First-principles data

With r2SCAN+SOC, we obtain for the (100) surface of Y4SiGeS2 [I-4m2] (14.1 Å film) a work function φ of 3.7 eV.

Calculations on the (10-10) surface of N1 Zr2 [P-3m1, trigonal] (thickness t = 5.6 Å) with hybrid DFT (HSE06) yield a work function φ of 3.1 eV.

Calculations on the (110) surface of Cu1 Ge1 Sr1 [I41md, tetragonal] (thickness t = 12.1 Å) with SG4 yield a work function φ of 3.2 eV.

Calculations on a (11-20)-oriented film of Au2 Ga2 Sc1 Y1 (approximately 9 Å thick) with DFT-PBEsol yield a work function φ of 4.4 eV.

With DFT (LDA), we obtain for the (110) surface of Al5 Co1 Ir4 [P4/mmm, tetragonal] (thickness t = 8.4 Å) a work function φ of 5.2 eV.

With rev-vdW-DF2, we obtain for the (110) surface of Ca5 Pd4 Rh1 [P4/mmm, tetragonal] (thickness t = 9.9 Å) a work function φ of 3.3 eV.

With DFT-PBEsol, we obtain for the (10-10) surface of Pd3AgCu2 [P-3m1] (7.1 Å film) a work function φ of 4.9 eV.

With TM, we obtain for the (11-20) surface of B2 P1 Sb1 [R3m, rhombohedral] (thickness t = 5.2 Å) (remark: doubtful) a work function φ of 5.3 eV.

With MS0, we obtain for the (100) surface of Ba1 Co2 Ge2 [I4/mmm, tetragonal] (thickness t = 4.0 Å) (remark: doubtful) a work function φ of 4.4 eV.

Calculations on the (010) surface of NbW2Mo3 [Cmmm] (9.5 Å film) with r2SCAN+D3(BJ)-ATM yield a work function φ of 3.9 eV.

With SCAN+rVV10, we obtain for Hf_Sb (site 2 of 2) in a sheet of Bi3 In1 Sb2 Te9 (1 out of 4) (remark: doubtful) a work function φ of 4.6 eV.

Calculations on the (110) surface of Al5 Pd1 Rh4 [P4/mmm, tetragonal] (thickness t = 6.3 Å) with hybrid DFT (HSE06) yield a work function φ of 4.8 eV.